| compound | symmetry | system | functional | result |
|---|---|---|---|---|
| CuFe2InSe4 (001) surface | #121 | top layer half a plane of Fe, then 2 Se, from the bulk band edges | r2SCAN | IP 5.4 eV |
| Ba2Rh2Zn | R-3m | - | r2SCAN+rVV10 | formation energy from the elements -0.3 eV per atom |
| MgHgSe2 (10-14) surface | #160 | top layer half a plane of MgHg, then Se, from the bulk band edges | r2SCAN+rVV10 | IP 6.2 eV |
| NiCu3 (012) surface | #47 | top layer NiCu3, then NiCu3 | r2SCAN | WF 4.9 eV |